Calculated properties

Task: estimate the GGA-PBEsol result for Zr2TiPd2Ni2As4 [Pm] (under biaxial strain of -1.5% in the (001) plane).
Answer: power reflection coefficient at 589 nm 53.45 %, refractive index n (λ = 589 nm) 3.410, extinction coefficient κ (λ = 589 nm) 3.139, refractive index n (λ = 193 nm) 1.878 and extinction coefficient κ (λ = 193 nm) 2.176

Q: What does GGA-PBEsol give for AgCuS2 [P2_1/c]?
A: The power reflection coefficient at 589 nm is 51.16 %, the refractive index n (λ = 589 nm) is 2.055, the extinction coefficient κ (λ = 589 nm) is 2.738, the refractive index n (λ = 193 nm) is 1.747 and the extinction coefficient κ (λ = 193 nm) is 1.857.